Simulation summary

Within r2SCAN meta-GGA, VBO4 in No. 82 is found to have a shear modulus μ of 25 GPa and a modulus of elasticity of 52 GPa. Ag14As in C2/m was studied in r2SCAN meta-GGA, where its shear modulus μ equals 23 GPa and its modulus of elasticity equals 64 GPa.